Simulation summary

With DD-PBE0 on HSE06 geometries, we obtain for a defect pair of F at the O position and F in an interstitial position (F$_\text{O}$–F$_\text{i}$) in monoclinic HfO$_{2}$ (space group P2$_{1}$/c, #14) (charge +1, spin 1/2, on the O site with 3 Hf at a mean 2.08 Å, about C1 symmetry, nucleus: Hf with 7 O at 2.04 to 2.24 Å, 4.24 Å from the atom with the most spin) (remark: a lower, rearranged state exists; the isotropic part lacks core polarization) an isotropic hyperfine coupling constant of ¹⁷⁷Hf of 11.6 MHz and an axial part (A∥ − A$_{iso}$)/2 of the ¹⁷⁷Hf hyperfine tensor of 2.78 MHz.

With transition-state theory with Eckart tunneling on PW6B95-D3(BJ)//ωB97X-D3(BJ), we obtain for the gas-phase reaction MoOF4 + HOSiH2OSiH2OH → MoO(OSiH2OSiH2OH)F3 + HF (path: proton relay through the neighboring OH; second reactant: a molecular model of a pair of neighbouring silanols; surface modeled: silica) (remark: not checked against measurements; the direct proton transfer may be lower; overstated, as the saddle lies below the reactants) a log₁₀ of the rate coefficient in cm³ molecule⁻¹ s⁻¹ at 100 °C in the high-pressure limit of -16.8, a log₁₀ of the rate coefficient in cm³ molecule⁻¹ s⁻¹ at 200 °C in the high-pressure limit of -16.8, a log₁₀ of the rate coefficient in cm³ molecule⁻¹ s⁻¹ at 300 °C in the high-pressure limit of -16.7 and a log₁₀ of the rate coefficient in cm³ molecule⁻¹ s⁻¹ at 400 °C in the high-pressure limit of -16.7.

With rev-vdW-DF2, we obtain for IrF$_{6}$ on Al/Ir-terminated IrAl(110) (remark: this method missed its lab check; the surface itself rearranges; some starts fell apart, so it may be short-lived) an E$_{ads}$ (negative if bound) of -4.20 eV and a formation energy E$_{f}$ with respect to solid iridium and gaseous HF and H$_{2}$ of 1.79 eV.

Calculations on the reaction O(surface) + H2S(g) → S(surface) + H2O(g) on initially bare wurtzite ZnO(10$\bar{1}$0) with 3.0 O per 100 Å² replaced by S (1.34 nm² surface cell) with RPBE//r2SCAN+rVV10 (remark: not checked against measurements) yield a cumulative average reaction energy up to this coverage, starting from zero of -1.09 eV and a ΔE$_{r}$ averaged over the coverage interval starting at 1.5 nm⁻² and ending at this coverage of -1.08 eV.